Simulation summary

CCHC adsorbed on Ir(111) precovered with 5.8 O per nm², 1.03 nm² cell by RPBE//rev-vdW-DF2 (remark: the same calculation in rev-vdW-DF2 missed its lab check on clean surfaces) → formation energy w.r.t. CH4(g) + H2(g) 5.60 eV, adsorption energy penalty vs. the clean surface (positive = weaker binding) 0.78 eV
Ni2Al3 (P-3m1), neutral nickel monovacancy (V_Ni) by optB86b-vdW on r2SCAN geometries (remark: not checked against measurements) → E_form vs. elemental bulk Ni 1.96 eV
O_i point defect near the interface of a-Al2O3 on a-InGa3Zn2O8, 0.2 Å into the amorphous InGa3Zn2O8 from interface 1, bonded to 1 O at charge +2, bonded to 2 Ga + 2 Zn at charge -2, Fermi level at the VBM of amorphous InGa3Zn2O8, against O2 molecules by HSE06 (remark: one site in one model; the defect moves or rebonds away from this site; not checked against measurements) → ΔHf (q = 0) 1.10 eV
CH3CH2O on PF3-precovered Mo(110) (3.6 PF3/nm²), 1.12 nm² cell by RPBE//rev-vdW-DF2 (remark: the same calculation in rev-vdW-DF2 missed its lab check on clean surfaces) → formation energy relative to CH4(g), H2O(g) and H2(g) 1.00 eV, adsorption energy penalty vs. the clean surface (positive = weaker binding) 0.04 eV
F on O's site in amorphous In-Ga-Zn oxide (In:Ga:Zn = 5:1:6), at an O site originally bonded to Ga at 1.87 Å, Zn at 2.02 Å, Zn at 2.10 Å, Zn at 2.14 Å, Fermi level at the conduction band minimum, against ½F2 and ½O2 by r²SCAN (remark: a learned potential made the glass; not checked against measurements; one site in one model; may include the glass's own relaxation; includes a lasting rearrangement of the glass) → charged-state formation energy (q = +1) -1.79 eV
Hf-site W near the a-HfO2/a-InGaZn4O7 interface, 0.6 Å into the amorphous HfO2 from interface 1, at a site bonded to 5 O, Fermi level at the VBM of amorphous InGaZn4O7, against bcc W and hcp Hf by r²SCAN (remark: one site in one model; not checked against measurements) → ΔHf (q = +2) 0.62 eV
Ta(CH3)2(NH)(ads) on nitrogen-terminated ε-TaN(10-11) by rev-vdW-DF2 (remark: this method missed its lab check) → ΔEf [Ta(s), CH4(g), NH3(g), H2(g) reference] -1.68 eV
Si on C's site near the interface of nitrided SiO2 on the polar faces of 4H-SiC, 0.4 Å into the 4H-SiC from interface 2, the C face, (000-1), of 4H-SiC against nitrided SiO2, at a site bonded to 1 O + 3 Si, Fermi level at the VBM of 4H-SiC, against Si and graphite by HISS (remark: one site in one model; not checked against measurements) → ΔHf (q = +1) -0.14 eV, ΔHf (q = 0) 0.06 eV
NH2NH on rhodium(111) with a Me-amd precoverage of 2.5 per nm², 1.57 nm² cell, Me-amd: N,N'-dimethylacetamidinate by optB88-vdW//rev-vdW-DF2 (remark: the same calculation in rev-vdW-DF2 missed its lab check on clean surfaces) → formation energy w.r.t. NH3(g) + H2(g) 0.71 eV
O-site N near the a-HfO2/a-InGa3Zn2O8 interface, 0.6 Å into the amorphous InGa3Zn2O8 from interface 1, at a site bonded to 1 Ga + 1 Hf + 1 Zn, Fermi level at the VBM of amorphous InGa3Zn2O8, against N2 molecules and O2 molecules by r²SCAN (remark: one site in one model; not checked against measurements) → ΔHf (q = 0) 4.61 eV, ΔHf (q = -1) 6.23 eV
SiHCl2 on the Ni-terminated (100) surface of δ-Ni2Si (axes b < a < c) bearing 13.4 Si atoms per nm², 1.05 nm² cell by rev-vdW-DF2 (remark: this method missed its lab check on clean surfaces; the surface itself rearranges) → formation energy relative to HCl(g), SiH4(g) and H2(g) -2.69 eV, adsorption energy penalty vs. the clean surface (positive = weaker binding) 0.69 eV
interstitial O near the interface of amorphous HfO2 on monolayer WS2, 3.7 Å into the amorphous HfO2 from interface 2, bonded to 2 Hf at charge 0, bonded to 4 Hf at charge -2, Fermi level at the VBM of monolayer WS2, against O2 molecules by r2SCAN+rVV10 (remark: one site in one model; includes a wider rearrangement of the stack; its depth differs with its charge; not checked against measurements) → ΔHf (q = -2) 1.31 eV
CHNH2 on the Al-terminated (110) surface of D0₂₃ ZrAl3 by RPBE//rev-vdW-DF2 (remark: the same calculation in rev-vdW-DF2 missed its lab check) → formation energy relative to CH4(g), NH3(g) and H2(g) 1.95 eV
F on O's site in amorphous InGaZnO4 of low density (4.75 g/cm³), at an O site originally bonded to Zn at 1.95 Å, Zn at 2.00 Å, Zn at 2.05 Å, In at 2.06 Å, Fermi level at the conduction band minimum, against ½F2 and ½O2 by HSE06 (remark: a learned potential made the glass; not checked against measurements; one site in one model) → charged-state formation energy (q = +1) -1.19 eV
V_O in a-In-Y-O (In:Y = 5:1), mean over sites, Fermi level at the conduction band minimum, against ½O2 by DD-PBE0 (remark: a learned potential made the glass; not checked against measurements) → charged-state formation energy (q = +2) 3.47 eV
interstitial O near the interface of Hf0.5Zr0.5O2/SiO2 on Si(001), 0.9 Å into the amorphous SiO2 from interface 1, the upper (001) face of Si against SiO2, bonded to 2 Si at charge +1, bonded to 2 Si at charge -2, Fermi level at the VBM of Si, against O2 molecules by HISS (remark: one site in one model; its rebonding leaves an atom further out short of a bond; the defect moves or rebonds away from this site; not converged with the cell's size; not checked against measurements) → ΔHf (q = +1) -1.42 eV, ΔHf (q = 0) -1.16 eV, ΔHf (q = -1) -0.27 eV
water interstitial (H2O or 2 OH) in amorphous In-Ga-Zn oxide of atomic ratio In:Ga:Zn = 1:4:1, mean over sites beside voids, Fermi level at the conduction band minimum, against water vapour by HSE06 (relaxed in HSE06) (remark: a learned potential made the glass; not checked against measurements, and a related check on crystals missed; without dispersion) → energy of formation, q = 0, as two hydroxyl groups -0.47 eV, E^f(q = 0) for the non-dissociated molecule -0.17 eV
Al(N(CH3)2)3Cl adsorbed on Al/Cu-terminated η2-CuAl(001) (axes b < c < a) by r2SCAN+rVV10//rev-vdW-DF2 (remark: the same calculation in rev-vdW-DF2 missed its lab check) → formation energy relative to Al(s), CH4(g), NH3(g), HCl(g) and H2(g) 0.21 eV
HCOO(ads) on Ru(10-15) precovered with cyclopentadienyl (Cp) groups at 1.8 per nm², 1.69 nm² cell by r2SCAN+rVV10//rev-vdW-DF2 (remark: the same calculation in rev-vdW-DF2 missed its lab check on clean surfaces) → formation energy relative to H2O(g), CH4(g) and H2(g) -0.06 eV
interstitial O in amorphous In-Ga-Zn-O with an In:Ga:Zn atomic ratio of 2:1:1, at a site where it rests at charge 0 as a peroxide ion, with O bonded to Ga at 2.05 Å, In at 2.49 Å, In at 2.60 Å, and O bonded to In at 2.15 Å, In at 2.21 Å, Fermi level at the conduction band minimum, against ½O2 by HSE06 (remark: a learned potential made the glass; not checked against measurements, and a related check on crystals missed; a single hole may be bound too weakly; one site in one model; a lower form of another sort isn't counted) → charged-state formation energy (q = -1) 0.78 eV
O-vacancy defect near the interface between HfO2 and GaAs(110), 4.2 Å into the amorphous HfO2 from interface 1, the upper (110) face of GaAs against HfO2, at a site bonded to 4 Hf, Fermi level at the VBM of GaAs, against O2 molecules by r²SCAN (remark: one site in one model; includes a wider rearrangement of the stack; not checked against measurements) → ΔHf (q = 0) 6.53 eV, ΔHf (q = -1) 7.63 eV
Cl on O's site in amorphous Ga-Zn oxide (Ga:Zn = 1:5), at an O site originally bonded to Zn at 1.82 Å, Zn at 2.05 Å, Zn at 2.12 Å, Zn at 2.18 Å, Fermi level at the conduction band minimum, against ½Cl2 and ½O2 by DD-PBE0 (remark: a learned potential made the glass; not checked against measurements; one site in one model; includes a lasting rearrangement of the glass) → charged-state formation energy (q = +1) 0.81 eV
atomic Si adsorbed on Si-terminated MnP-type RhSi(011) (axes b < a < c) precovered with 13.9 F per nm², 1.58 nm² cell by r2SCAN+rVV10//rev-vdW-DF2 (remark: the same calculation in rev-vdW-DF2 missed its lab check on clean surfaces; the surface itself rearranges; the layer rearranges into a lower form than its reference; the layer has a lower arrangement that the search missed; the search may have missed a lower arrangement of the layer; may include a further rebuilding of the surface; the layer is metastable) → formation energy w.r.t. SiH4(g) + H2(g) -0.22 eV, adsorption energy penalty vs. the clean surface (positive = weaker binding) 0.24 eV
Hf-site Si near the a-HfO2/a-In3GaZn2O8 interface, 2.5 Å into the amorphous HfO2 from interface 1, at a site bonded to 8 O, Fermi level at the VBM of amorphous In3GaZn2O8, against Si and hcp Hf by r²SCAN (remark: one site in one model; not checked against measurements) → ΔHf (q = +2) 3.34 eV, ΔHf (q = +1) 3.50 eV
CH3N(CH2)CHC(CH2)O adsorbate on a Ni/Si-terminated NiSi(010) slab (bulk axes b < a < c) by rev-vdW-DF2 (remark: this method missed its lab check) → formation energy (gas-phase reference states: CH4, H2O, NH3, H2) 3.44 eV
H interstitial near the interface of SiO2 and Si0.75Ge0.25(110) strained to Si, 9.5 Å into the Si0.75Ge0.25 from interface 2, bonded to 2 Si at charge +1, bonded to 1 Si at charge -1, Fermi level at the VBM of Si0.75Ge0.25, against H2 molecules by HSE06 (remark: one site in one model; not checked against measurements) → ΔHf (q = +1) 1.10 eV, ΔHf (q = 0) 1.85 eV, ΔHf (q = -1) 2.06 eV
Cl-doped amorphous Ga-Zn-O (one Cl_O, Ga:Zn = 1:2), mean over sites, Fermi level at the conduction band minimum, against ½Cl2 and ½O2 by DD-PBE0 (remark: a learned potential made the glass; not checked against measurements) → charged-state formation energy (q = +1) 2.42 eV
a Ga vacancy near the interface of SiO2 on the polar faces of GaN, 3.9 Å into the GaN from interface 2, the N face, (000-1), of GaN against SiO2, at a site bonded to 4 N, Fermi level at the VBM of GaN, against α-Ga by HISS (remark: one site in one model; the defect moves or rebonds away from this site; not converged with the cell's size; an unsure charge correction; a hybrid's energy for a metal is a doubtful reference; not checked against measurements) → ΔHf (q = +4) 3.37 eV, ΔHf (q = +3) 3.89 eV
atomic Ta adsorbate on the Si termination of TaSi2(10-12) after preadsorption of SiCl to a surface density of 2.6 per nm², 1.53 nm² cell by RPBE//rev-vdW-DF2 (remark: the same calculation in rev-vdW-DF2 missed its lab check on clean surfaces) → formation energy relative to the Ta bulk phase 0.44 eV, adsorption energy penalty vs. the clean surface (positive = weaker binding) -0.30 eV
CHCC(ads) on NiAl(100) with Al termination by rev-vdW-DF2 (remark: this method missed its lab check) → formation energy w.r.t. CH4(g) + H2(g) 3.58 eV
O vacancy holding one H in amorphous In-Nb oxide (In:Nb = 5:1), mean over sites, Fermi level at the conduction band minimum, against ½O2 and ½H2 by DD-PBE0 (remark: a learned potential made the glass; not checked against measurements; single trapped electrons weren't searched, and may be lower in hybrids; some of its traps are shallow in r2SCAN, and may ionise in a larger cell) → charged-state formation energy (q = -1) 4.12 eV
SiCHCH2 adsorbed on the Al/Cu-terminated (101) surface of θ-CuAl2 by optB88-vdW//rev-vdW-DF2 (remark: the same calculation in rev-vdW-DF2 missed its lab check) → formation energy relative to CH4(g), SiH4(g) and H2(g) 2.26 eV